Computed values

| Formula | Space group | Theory | Remark | ΔEf [eV/atom] |
|---|---|---|---|---|
| In2Al2PAs3 | Cmmm | r2SCAN+rVV10 | doubtful: it includes the strain energy of another functional's geometry | -0.15 |